First-principles data

* gaseous RuH(PF3), name: hydrido(trifluorophosphine)ruthenium: binary-encounter-Bethe (BEB) theory on Hartree-Fock orbitals with an ωB97M-V threshold (remark: not checked against measurements; Hartree-Fock's electronic state may differ from DFT's) σ$_{max}$ (total electron-impact ionization) 11.7 Å², peak position of the electron-impact ionization cross section 90 eV
* gaseous GeF2, name: difluorogermylene: binary-encounter-Bethe (BEB) theory on Hartree-Fock orbitals with an ωB97M-V threshold σ$_{max}$ (total electron-impact ionization) 4.64 Å²
* gaseous Al(OiPr)3, name: triisopropoxoaluminium: binary-encounter-Bethe (BEB) theory on Hartree-Fock orbitals with an ωB97M-V threshold (remark: not checked against measurements) σ$_{max}$ (total electron-impact ionization) 30.3 Å², peak position of the electron-impact ionization cross section 80 eV
* gaseous TiBr4, name: titanium tetrabromide: binary-encounter-Bethe (BEB) theory on Hartree-Fock orbitals with an ωB97M-V threshold (remark: not checked against measurements; Hartree-Fock's electronic state may differ from DFT's) σ$_{max}$ (total electron-impact ionization) 18.1 Å², peak position of the electron-impact ionization cross section 64 eV
* gaseous C2H3Cl, name: chloroethylene: binary-encounter-Bethe (BEB) theory on Hartree-Fock orbitals with an ωB97M-V threshold σ$_{max}$ (total electron-impact ionization) 7.80 Å²
* gaseous P(OMe)2, name: dimethoxophosphorus: binary-encounter-Bethe (BEB) theory on Hartree-Fock orbitals with an ωB97M-V threshold (remark: not checked against measurements) σ$_{max}$ (total electron-impact ionization) 11.4 Å², peak position of the electron-impact ionization cross section 81 eV
* gaseous CF2Cl2, name: dichlorodifluoromethane: binary-encounter-Bethe (BEB) theory on Hartree-Fock orbitals with an ωB97M-V threshold σ$_{max}$ (total electron-impact ionization) 8.79 Å²
* gaseous InF2(NH2), name: amidodifluoroindium: binary-encounter-Bethe (BEB) theory on Hartree-Fock orbitals with an ωB97M-V threshold (remark: not checked against measurements) σ$_{max}$ (total electron-impact ionization) 7.78 Å², peak position of the electron-impact ionization cross section 106 eV